Compound	Space group	Functional	Result
monoclinic Ba-Sr-Ca compound BaSr₆Ca₂	C2/m	r2SCAN	volume magnetization μ0M 0.017 T; spin polarisation at the Fermi level -12 %
cubic lithium gold antimonide Li₂AuSb	F4̄3m	r2SCAN	reflectance at a wavelength of 450 nm 41 %; reflectance at a wavelength of 550 nm 41 %; reflectance at a wavelength of 633 nm 41 %; reflectance at a wavelength of 650 nm 41 %